Computed values

gaseous Mo(allyl)2, name: bis(allyl)molybdenum by ωB97M-V//ωB97X-D3(BJ) (remark: a ground state's spin is unsure) => contribution of molybdenum 4d atomic orbitals to the molecular orbital holding the excess electron in the relaxed anion 56 %, contribution of carbon 2p atomic orbitals to the molecular orbital holding the excess electron in the relaxed anion 32 %, contribution of molybdenum 5s atomic orbitals to the molecular orbital holding the excess electron in the relaxed anion 7 %, RMS radius of the excess-electron orbital in the relaxed anion 1.9 Å
gaseous MoPhF5, name: pentafluoro(phenyl)molybdenum by ωB97M-V//ωB97X-D3(BJ) => contribution of molybdenum 4d atomic orbitals to the molecular orbital holding the excess electron in the relaxed anion 69 %, contribution of fluorine 2p atomic orbitals to the molecular orbital holding the excess electron in the relaxed anion 24 %, excess-electron MO fraction outside the free atoms' occupied AO shells (optimized anion) 6 %, RMS radius of the excess-electron orbital in the relaxed anion 1.3 Å